DFT results

RPBE gives trigonal Al6AsP5 (space group No. 157) (remark: doubtful: it includes the strain energy of another functional's geometry) an AlP–AlAs mixing energy (P63mc endmembers as reference) of 2.726 meV/atom.